Simulation summary

single interstitial Co atom in a-La$_{2}$O$_{3}$, q = +3, E$_{F}$ = E$_{g}$/2 above the VBM, average of the lowest-energy sites of all cells | r2SCAN (remark: not checked against measurements; a learned potential made the glass; charge or spin leaves the guest in some cells; an electronic state is unsure; the glass settled further in some cells) | solution energy (against bulk Co) 1.89 eV | solution energy (against a free Co atom) -2.73 eV
cubic trinickel silicide (Ni$_{3}$Si) [Pm-3m], interstitial Ti (Ti$_\text{i}$) | optB86b-vdW on r2SCAN geometries (remark: not checked against measurements; it pushes an atom of Ni off its site) | solution energy (against bulk Ti) 2.75 eV
an extra Mg atom in amorphous Ru70Ta30, relaxed from the largest voids, mean over sites | PBEsol on r2SCAN geometries (remark: not checked against measurements; a learned potential made the glass) | solution energy (against bulk Mg) 0.66 eV
cubic gold dialuminide (AuAl$_{2}$) [Fm-3m], substitutional Ta on the Al site (Ta$_\text{Al}$) | optB86b-vdW on r2SCAN geometries (remark: not checked against measurements) | solution energy (against bulk Ta and bulk Al) 2.03 eV
hexagonal titanium carbosilicide (Ti$_{3}$SiC$_{2}$) [P6$_{3}$/mmc], substitutional Y on the Ti site (Y$_\text{Ti}$), most favorable crystallographically distinct site | optB86b-vdW on r2SCAN geometries (remark: not checked against measurements) | solution energy (against bulk Y and bulk Ti) 1.70 eV
trigonal ditantalum carbide (Ta$_{2}$C) [P-3m1], substitutional Sc on the Ta site (Sc$_\text{Ta}$) | optB86b-vdW on r2SCAN geometries (remark: not checked against measurements) | solution energy (against bulk Sc and bulk Ta) 0.46 eV
tin interstitial in amorphous SiOCN with 11% hydrogen, charge state q = 0, lowest-energy site per supercell, averaged over supercells | r2SCAN+rVV10 on r2SCAN geometries (remark: not checked against measurements; the glass is a bond-switching model) | solution energy (against bulk Sn) 1.12 eV | solution energy (against a free Sn atom) -2.27 eV
V2N [P-31m], Ag on N's site, the lowest of the inequivalent sites | RPBE on r2SCAN geometries (remark: not checked against measurements) | solution energy (against bulk Ag and N2) 8.12 eV
Re [P63/mmc], Os on Re's site | RPBE on r2SCAN geometries (remark: not checked against measurements) | solution energy (against bulk Os) -0.24 eV
tetragonal Ta$_{4}$N$_{5}$ [I4/m], substitutional Sn on the N site (Sn$_\text{N}$), most favorable crystallographically distinct site | r2SCAN (remark: not checked against measurements) | solution energy (against bulk Sn and N2) 7.11 eV
single interstitial Zn atom in a-La$_{2}$O$_{3}$, q = +2, E$_{F}$ = E$_{g}$/2 above the VBM, average of the lowest-energy sites of all cells | r2SCAN+rVV10 on r2SCAN geometries (remark: not checked against measurements; a learned potential made the glass; the glass settled further in some cells) | solution energy (against bulk Zn) -0.53 eV | solution energy (against a free Zn atom) -2.21 eV
hexagonal vanadium disilicide (VSi$_{2}$) [P6$_{2}$22], boron trapped by the vanadium vacancy, B neighbouring 4 Si and 3 V, vacancy creation included, B dissolved from rhombohedral α-B, V removed to its elemental phase | r2SCAN (remark: not checked against measurements) | solution energy (without zero-point energy) 4.16 eV
cubic cobalt disilicide (CoSi$_{2}$) [Fm-3m], interstitial O (O$_\text{i}$), most stable configuration, O chemical potential from H$_{2}$O (reactant) and H$_{2}$ (product) | PBEsol on rescaled r2SCAN geometries (remark: not checked against measurements) | solution energy (without zero-point energy) 1.64 eV | solution energy (with zero-point energy from r2SCAN) 1.41 eV
single interstitial W atom in a-TiO$_{2}$, q = +6, E$_{F}$ = E$_{g}$/2 above the VBM, average of the lowest-energy sites of all cells | r2SCAN+rVV10 on r2SCAN geometries (remark: not checked against measurements; a learned potential made the glass) | solution energy (against bulk W) -6.03 eV | solution energy (against a free W atom) -14.38 eV
tetragonal titanium monoaluminide (TiAl) [P4/mmm], V_Ti–He complex, V_Ti-trapped He, 4 Ti/8 Al coordination, V_Ti formation counted, referenced to He(g) and pure Ti | RPBE on rescaled r2SCAN geometries (remark: not checked against measurements; run without spin, though r2SCAN would give the crystal moments) | solution energy (without zero-point energy) 2.97 eV | solution energy (with zero-point energy from r2SCAN) 3.03 eV
cubic ruthenium monosilicide (RuSi) [Pm-3m], substitutional Ge on the Ru site (Ge$_\text{Ru}$), chemical potentials bounded by the elemental phases or spontaneous vacancy formation, competing compounds not considered | optB86b-vdW on r2SCAN geometries (remark: not checked against measurements; may not be converged with the cell's size) | solution energy (Ru-rich, Ge from bulk Ge) 4.08 eV | solution energy (Si-rich, Ge from bulk Ge) 3.48 eV
Ti5Si3 [P63/mcm], C trapped at a vacancy of Si, C next to 6 Ti, including the vacancy's formation, C taken from CH4 with release of H2, removed Si referred to the pure element | r2SCAN+rVV10 on rescaled r2SCAN geometries (remark: not checked against measurements) | solution energy (without zero-point energy) 3.08 eV | solution energy (with zero-point energy from r2SCAN) 2.51 eV
cubic zirconium(IV) carbide (ZrC) [Fm-3m], substitutional W on the Zr site (W$_\text{Zr}$) | PBEsol on r2SCAN geometries (remark: not checked against measurements) | solution energy (against bulk W and bulk Zr) 1.57 eV
single interstitial Ru atom in a-TeO$_{2}$, q = +1, E$_{F}$ = E$_{g}$/2 above the VBM, average of the lowest-energy sites of all cells | r2SCAN+rVV10 on r2SCAN geometries (remark: not checked against measurements; a learned potential made the glass) | solution energy (against bulk Ru) 0.86 eV | solution energy (against a free Ru atom) -5.81 eV
an extra W atom in hydrogenated amorphous silicon carbide (SiC:H) with 42% H, charge +1, Fermi level at mid-gap, mean over cells' lowest sites | r2SCAN+rVV10 on r2SCAN geometries (remark: not checked against measurements; the glass is a bond-switching model; an electronic state is unsure) | solution energy (against bulk W) 4.09 eV | solution energy (against a free W atom) -4.27 eV
cubic columbium carbide (NbC) [Fm-3m], interstitial Li (Li$_\text{i}$) | RPBE on r2SCAN geometries (remark: not checked against measurements; the ideal crystal is unstable in this method) | solution energy (against bulk Li) 3.89 eV
trigonal Al$_{3}$Ni$_{2}$ [P-3m1], substitutional Y on the Al site (Y$_\text{Al}$), most favorable crystallographically distinct site | RPBE on r2SCAN geometries (remark: not checked against measurements) | solution energy (against bulk Y and bulk Al) 1.58 eV
orthorhombic titanium disilicide (TiSi$_{2}$) [Cmcm], substitutional Fe on the Ti site (Fe$_\text{Ti}$) | optB86b-vdW on r2SCAN geometries (remark: not checked against measurements) | solution energy (against bulk Fe and bulk Ti) 2.47 eV
cubic AlOs [Pm-3m], substitutional Ti on the Os site (Ti$_\text{Os}$), chemical potentials bounded by the elemental phases or spontaneous vacancy formation, competing compounds not considered | PBEsol on r2SCAN geometries (remark: not checked against measurements) | solution energy (Os-rich, Ti from bulk Ti) -0.21 eV | solution energy (Al-rich, Ti from bulk Ti) -0.92 eV
cubic trimolybdenum silicide (Mo$_{3}$Si) [Pm-3n], substitutional Ru on the Si site (Ru$_\text{Si}$) | optB86b-vdW on r2SCAN geometries (remark: not checked against measurements) | solution energy (against bulk Ru and bulk Si) 1.72 eV
hexagonal AlTi$_{2}$C [P6$_{3}$/mmc], substitutional Pt on the Ti site (Pt$_\text{Ti}$) | optB86b-vdW on r2SCAN geometries (remark: not checked against measurements) | solution energy (against bulk Pt and bulk Ti) 1.62 eV
one extra Ir atom in organosilicate glass (SiCOH) with a 1:1 methyl:Si ratio, charge state q = 0, lowest-energy site per supercell, averaged over supercells | PBEsol on r2SCAN geometries (remark: not checked against measurements; the glass is a bond-switching model) | solution energy (against bulk Ir) 4.21 eV | solution energy (against a free Ir atom) -4.16 eV
hexagonal niobium diboride (NbB$_{2}$) [P6/mmm], substitutional Bi on the B site (Bi$_\text{B}$) | RPBE on r2SCAN geometries (remark: not checked against measurements) | solution energy (against bulk Bi and bulk B) 11.91 eV
hexagonal tungsten monocarbide (WC) [P-6m2], V_C–Br complex, Br with 6 W and 8 C neighbors, including C vacancy formation, chemical potentials from gaseous Br$_{2}$ for Br and the pure element for C | RPBE on rescaled r2SCAN geometries (remark: not checked against measurements) | solution energy (without zero-point energy) 6.20 eV | solution energy (with zero-point energy from r2SCAN) 6.25 eV
an extra Zn atom in amorphous SnO2, charge +2, Fermi level at mid-gap, mean over cells' lowest sites | r2SCAN+rVV10 on r2SCAN geometries (remark: not checked against measurements; a learned potential made the glass) | solution energy (against bulk Zn) -3.93 eV | solution energy (against a free Zn atom) -5.62 eV
hexagonal AlTa$_{2}$C [P6$_{3}$/mmc], interstitial Ti (Ti$_\text{i}$) | RPBE on r2SCAN geometries (remark: not checked against measurements; a lower, disordered structure isn't counted; a lower resting form isn't counted; it pushes an atom of Al off its site) | solution energy (against bulk Ti) 2.39 eV
orthorhombic iridium monosilicide (IrSi) [Pnma], substitutional Nb on the Si site (Nb$_\text{Si}$) | PBEsol on r2SCAN geometries (remark: not checked against measurements) | solution energy (against bulk Nb and bulk Si) 1.73 eV